1. the gas-phase abstraction Ti(CH3CH(CH3)O)4 + OH → Ti(CH3CH(CH2)O)(CH3CH(CH3)O)3 + H2O: transition-state theory with Eckart tunneling on r²SCAN-D4//ωB97X-D3(BJ) (remark: not checked against measurements; overstated, as the saddle lies below the reactants) log10 of the high-pressure-limit rate constant (cm³ molecule⁻¹ s⁻¹) at 100 °C -9.3, log10 of the high-pressure-limit rate constant (cm³ molecule⁻¹ s⁻¹) at 200 °C -9.4, log10 of the high-pressure-limit rate constant (cm³ molecule⁻¹ s⁻¹) at 300 °C -9.7, log10 of the high-pressure-limit rate constant (cm³ molecule⁻¹ s⁻¹) at 400 °C -10.2
2. near-interfacial N_i defect in an a-HfO₂/a-InGaZn₄O₇ stack, 0.6 Å into the amorphous HfO2 from interface 2, bonded to 3 O at charge +5, bonded to 1 Hf + 1 In + 1 O + 1 Zn at charge -1: HSE06 (remark: one site in one model; includes a wider rearrangement of the stack; the defect moves or rebonds away from this site; not converged with the cell's size; this method missed its lab check) effective correlation energy U_eff at charge state 0 0.03 eV